Computed values

Sc2ZnGa (Fm-3m) | PET-OMAD-S (machine-learned potential) | volume per atom: 18 Å³/atom
Pd6SnSb2 (P-62m), (10-10) face, 6.4 Å film | HSE | density of electronic states g(E) within roughly 0.2 eV on either side of the Fermi level: 0.417 states/eV per atom
Sb8Te3 (C2/m) | r2SCAN+D3(BJ) | lattice parameter along the a axis: 7.454 Å | unit-cell edge length b: 4.311 Å | length of lattice vector c: 21.65 Å
ScAgP2O7 (C2) | r²SCAN | calculated largest energy gap near the Fermi level: 3.592 eV | calculated HOMO-LUMO gap: 3.592 eV
thortveitite-type yttrium disilicate, substitutional Sc impurity at the Y site (Sc_Y), 1 in 6 | LDA (remark: doubtful: it includes the strain energy of another functional's geometry) | substitution energy E_sub: 0.3 eV
BaPd4Ge4 (I4/m), (100) face, 8.6 Å film | r²SCAN | density of electronic states g(E) within roughly 0.2 eV on either side of the Fermi level: 0.335 states/eV per atom
Mn2Ga2Sn (P-3m1), (10-10) face, 11.3 Å film | PBEsol+DMFT | largest screened d-shell local moment in the paramagnetic phase: 3.688 Bohr magnetons | maximum equal-time d-shell moment: 3.791 Bohr magnetons
NbVS5 (P2_1/m), sheet, 2 layers | HSE12s+SOC | calculated band-gap energy: 0.0 eV
NiAg2Cu2Al5 (Cm) | HSE | density of electronic states g(E) within roughly 0.4 eV on either side of the Fermi level: 0.202 states/eV per atom
Ca6ZrSe8 (Fm-3m), neutral Ca self-interstitial (Ca_i), 30-atom cell, from the pure elements | GGA-PBEsol (remark: doubtful) | defect formation energy: -2.0 eV
ScAsTe, (010) film, about 8 Å thick (on the ordered crystal's own axes), with Bi for the outermost As | GGA-PBEsol | mean nearest-neighbour distance: 2.785 Å | out-of-plane distance between the outermost atoms: 6.629 Å | separation between a replacement atom and the closest atom in the rest of the thin film: 2.827 Å
La6In2N (Fm-3m) | mBEEF | density of electronic states g(E) within roughly 0.2 eV on either side of the Fermi level: 0.734 states/eV per atom
Ba3SiCl2 (Immm), (100) surface, 9.4 Å film | GGA-PBEsol | electron affinity (EA): 1.3 eV
NbVMo2F12 (I4/mmm) | GGA-PBEsol (remark: not the ground state) | enthalpy of formation: -2.4 eV/atom
Ir5In3 (Cmmm) | HSE | density of electronic states g(E) within roughly 0.4 eV on either side of the Fermi level: 0.507 states/eV per atom
CoCu2 (Fm-3m), (111) face, 12.5 Å film | GGA-PBEsol | net magnetization: 0.6 μB/atom